W solute at the Σ9(221)[1-10] STGB in bcc Mo, substitutional at a Mo site 3.2 Å from the GB plane, one solute per 0.89 nm² by r2SCAN meta-GGA (remark: this method missed its lab check) => solute segregation energy, referenced to a substitutional site in bulk Mo (negative values favour segregation) 0.04 eV